PBE run on stannite Cu2HgGeS4 (remark: doubtful: so small a gap may close between the k-points) finished: computed energy band gap = 0.1 eV; vs measured: Cu2HgGeS4 (high-temperature orthorhombic, Pmn21): band gap = 1.6 eV